Simulation summary

At the HSE06 (on a learned potential's structures, which DFT didn't relax again where its forces were small, with any size correction from that potential's own relaxations, and in HSE06's lattice) level, LiHf2O4F [Cmcm] (ion: Cu, by: interstitial, directions: 1) shows a copper interstitial migration energy along the most favorable pathway (HSE06) of 0.64 eV.

According to HSE06 (on a learned potential's structures, which DFT didn't relax again where its forces were small, with any size correction from that potential's own relaxations, and in HSE06's lattice), Mg$_{10}$Ni$_3$O$_{16}$ [Pmmn] (remark: here with no correction for the supercell's size) has a copper interstitial migration energy along the most favorable pathway (HSE06) of 0.76 eV.

According to HSE06 (on a learned potential's structures, which DFT didn't relax again where its forces were small, with any size correction from that potential's own relaxations, and in HSE06's lattice), Aurivillius-phase Bi$_2$W$_2$O$_9$ [Pbcn] has a copper interstitial migration energy along the most favorable pathway (HSE06) of 0.75 eV.

At the a search for hops corrected in HSE06 (with a learned potential, which alone relaxed some or all structures) level, La$_4$Ti$_3$O$_{12}$ [P-3] (ion: Cu, by: interstitial, directions: 1) shows a copper interstitial migration energy along the most favorable pathway (HSE06) of 2.44 eV.